Q: What does DFT-PBEsol give for CaIrO3 in P6322?
A: The electronic density of states near the Fermi level (within about 0.2 eV) is 0.548 states/eV per atom.

Task: estimate the M05-2X result for orthorhombic ordered Al2Se2Te0.5S0.5 in Pmm2 (+3% biaxial (100) strain at constant perpendicular cell length).
Answer: calculated smallest valence-to-conduction band gap at the same k-point 5.502 eV